First-principles data

| Compound | Symmetry | System | measured | Method | Remark | Result |
|---|---|---|---|---|---|---|
| Rh2AuAg | P2/m | - | - | MACE-MPA-0 (machine-learned potential) | without LO-TO splitting | highest zone-center phonon frequency 196 cm⁻¹ |
| TaNb5As6 | P-6m2 | - | - | r²SCAN | - | density of states within about 0.4 eV of the Fermi level 0.237 states/eV per atom |
| titanium dioxide-II | Pbcn | uniaxially strained by +1% along [001], zero transverse strain | - | PET-MAD-S 1.6 (machine-learned potential) | - | energy relative to the unstrained cell 1.169 meV/atom; uniaxial stress, positive in tension 3.643 GPa |
| Cd6S2Se3Te | P31m | - | - | Stillinger-Weber (force field) | without LO-TO splitting | highest zone-center phonon frequency 356 cm⁻¹ |
| RbLiPb2Cl6 | P4/mmm | at 3 GPa | - | SevenNet-0 (machine-learned potential) | - | volume 32 Å³ per atom |
| CuFeMn2O6 | R3 | - | - | PBEsol | - | largest spin moment on one atom 3.331 μB |
| wurtzite aluminum nitride | - | +1.6% strain applied along the [11-20] axis | unstrained AlN (adamantine, P63mc): band gap 6.2 eV (300 K) | HSE06@PBE | - | theoretical band gap 5.4 eV |
| PtNi3Ge2Si2 | Pm | at 3 GPa | - | SevenNet-l3i5 (machine-learned potential) | - | volume 13 Å³ per atom |
| Pb2Si4C3Ge3 | P3m1 | using the Sn2Si4C3Ge3 cell parameters | - | LDA | - | density of states within about 0.4 eV of the Fermi level 0.259 states/eV per atom |
| Nd2ZnTiO6 | P4/mmm | - | - | PBEsol | - | net magnetic moment 0.6 μB per atom |
| MgZn4O5 | R3m | +3% biaxial strain in the (0001) plane | - | PBE | - | volume 13 Å³ per atom |
| B2 YAu | Pm-3m | - | - | PBEsol | - | density of states within about 0.2 eV of the Fermi level 0.605 states/eV per atom; mean Fermi velocity 6.042 10⁵ m/s; shear modulus (Hill average) 35.52 GPa; Young's modulus (Hill average) 94.83 GPa; elastic constant C11 138.8 GPa; elastic constant C12 74.02 GPa |
| Pb2HfTiO6 | I4/m | (001) biaxial strain, ε = +1.6% | - | PBEsol | - | strain normal to the (001) plane -1.143 % |
| T′-La2PdO4 | I4/mmm | - | - | PBE | doubtful | density of states within about 0.2 eV of the Fermi level 0.332 states/eV per atom |
| NiMg | Pm-3m | - | - | PBE | - | density of states within about 0.2 eV of the Fermi level 0.623 states/eV per atom |
| Sc2SeTe2 | - | free-standing 2D crystal | - | optB88-vdW | doubtful | ionization potential 5.2 eV |
| MoS2 | - | sheet, -1% biaxial strain in its plane | - | PBE | - | work function 5.7 eV |
| C | - | sheet, +3% biaxial strain in its plane | - | PBEsol | - | energy relative to the unstrained cell 57.27 meV/atom; mean in-plane stress, positive in tension 10.98 N/m |
| lanthanum fluoride (LaF3) | Pm-3m | - | LaF3 (P-3c1): band gap 9.7 eV | GW (G0W0@PBE) | doubtful | theoretical smallest direct gap 9.899 eV |
| Mg5In | P-62m | -1.5% uniaxial strain along [0001] | - | LDA | - | volume 22 Å³ per atom |
| CdPbP2 | P-4m2 | at 2 GPa | - | MS2 | - | volume 26 Å³ per atom |
| Sc4AlN5 | Immm | (010) biaxial strain, ε = +2.4% | - | PBE | - | theoretical smallest direct gap 0.666 eV |
| indium sulfide (In2S3) | - | free-standing 2D crystal | - | LDA | - | electron affinity 4.4 eV |
| Mn2GaAlPb2 | P4mm | - | - | r²SCAN | - | volume 21 Å³ per atom |